First-principles data

HSE06 run on orthorhombic Ag₂CuAl₆ in Immm, #71 finished: E_f = 0.0 eV per atom
HSE06 run on orthorhombic K₂SI₃Br₃ in Fmm2, #42, +2.4% biaxial strain in the (001) plane (remark: doubtful) finished: hole effective mass mh* harmonically averaged over directions = 0.857 mₑ
r2SCAN run on rhombohedral KTaF₆ in R3̄m, #166 finished: E_f = -3.4 eV per atom
r2SCAN run on InN in P42/mnm, -0.5% biaxial strain in the (001) plane finished: energy relative to the unstrained structure = 0.533 meV/atom, average in-plane normal stress (+ tensile, − compressive) = -0.860 GPa
HSE06 run on AgAlO2 in P63/mmc finished: me* = 0.51 mₑ
PBEsol run on monoclinic VMo₂S₄ in C2/m, #12 finished: theoretical energy band gap = 0.0 eV
RPA@r²SCAN run on cubic Pb₂FeH₆ in Fm3̄m, #225 finished: E_f = 0.3 eV per atom
r2SCAN run on rhombohedral Ni₃Te₄ in R3̄m, #166, at 15 GPa finished: length of lattice vector a = 3.632 Å, unit cell dimension c = 32.64 Å, mass per unit volume = 9.170 g/cc, avg. NN distance rNN = 2.508 Å, min. Te–1NN distance = 2.470 Å, maximum first-shell bond length around tellurium = 2.579 Å
HSE12s run on tetragonal Mn₄Co₃Ni in I4/mmm, #139 finished: theoretical energy band gap = 0.0 eV
PET-OMat-S (machine-learned potential) run on Ta2NbN3 in P-6 finished: Voigt–Reuss–Hill shear modulus = 174.6 GPa, VRH-averaged elastic modulus E = 438.4 GPa, second-order elastic constant C11 = 501.6 GPa, second-order elastic constant C12 = 214.2 GPa, second-order elastic constant C13 = 160.2 GPa, second-order elastic constant C33 = 622.6 GPa
LDA run on Cs2SCl4Br2 in I4/mmm finished: me* = 0.40 mₑ
PBEsol run on In2Ga3AlAs6 in P1 finished: average volume per atom = 24 Å^3/atom
BEEF-vdW run on IrSi2 in Fm-3m finished: second-order elastic constant C44 = 28.35 GPa, Poisson's ratio (Voigt–Reuss–Hill average) = 0.449, polycrystalline longitudinal sound velocity = 4.783 km s⁻¹, transverse acoustic velocity vT in polycrystalline form = 1.457 km s⁻¹, Debye characteristic temperature from elastic data = 197.8 K
mBEEF run on orthorhombic Ti₃Ga₃Al₂ in Pmmm, #47 finished: theoretical energy band gap = 0.0 eV
optB88-vdW run on monoclinic V₇Mo₂ in C2/m, #12, at 2 GPa finished: DOS within ~0.2 eV of EF = 1.380 states/eV per atom
LDA run on monoclinic CoCu₂Al₄ in C2/m, #12 finished: DOS within ~0.2 eV of EF = 0.478 states/eV per atom